DFT results

DFT (PBEsol) predicts that D022 NbAl3 (I4/mmm) has a K_0 of 134 GPa.